Within DFT-PBEsol, a 6-atom rhenium nucleus on the surface of monolayer MoS2 (lowest form found, unreacted with the surface) (remark: the same calculation in r2SCAN+rVV10 missed its lab check; the intact adatom is only metastable) is found to have an average adatom–adatom binding energy per atom of the cluster, isolated-adatom reference (positive = attractive) of 3.21 eV.